Within GGA-PBE, ordered Ga0.5Sc0.5N (space group P4/mmm) is found to have a ΔEf of -0.89 eV/atom. AuAg2AsCl6 (space group Fm-3m) was studied in WC (remark: doubtful: it includes the strain energy of another functional's geometry), where its ΔEf equals -0.24 eV/atom. Within GGA-PBE, GaInMg3O6 (space group R3m) (remark: doubtful: it includes the strain energy of another functional's geometry) is found to have a ΔEf of -2.31 eV/atom. Li2FeS3 (space group Cm) was studied in GGA-PBEsol, where its ΔEf equals -0.71 eV/atom. ZrSi3Ge4 (space group P3m1) was studied in PET-OMAD-S (machine-learned potential), where its ΔEf equals 0.18 eV/atom. Within GGA-PBEsol, ThZn2 (space group P6/mmm) is found to have a ΔEf of -0.27 eV/atom. SnAuTlF6 (space group P3m1) was studied in GGA-PBE, where its ΔEf equals -1.80 eV/atom. Within GGA-PBEsol, Fe3PdCo3 (space group R3) is found to have a ΔEf of 0.07 eV/atom. Within MACE-MPA-0 (machine-learned potential), MoWS2Se2 (space group R3m) (remark: doubtful: it includes the strain energy of another functional's geometry) is found to have a ΔEf of -0.69 eV/atom. Within MACE-MPA-0 (machine-learned potential), B2NAs (space group P-6m2) (remark: doubtful: it includes the strain energy of another functional's geometry) is found to have a ΔEf of 0.66 eV/atom. Within SevenNet-0 (machine-learned potential), Si4C3Ge (space group R3m) (remark: doubtful: it includes the strain energy of another functional's geometry) is found to have a ΔEf of 0.02 eV/atom. Hg2PCl (space group P3m1) was studied in DFT-LDA, where its ΔEf equals -0.18 eV/atom. ordered IrGe0.125Si0.875 (space group R3) was studied in GGA-PBEsol, where its ΔEf equals -0.59 eV/atom. Within RPBE, ordered CrSe0.5Te0.5 (space group Amm2) (remark: doubtful: it includes the strain energy of another functional's geometry) is found to have a ΔEf of -0.15 eV/atom. Within PW91, Sn2CuPdNi4 (space group R-3m) is found to have a ΔEf of -0.13 eV/atom. KNa7Mn2O6 (space group C2/m) was studied in PBE+U, where its ΔEf equals -1.58 eV/atom.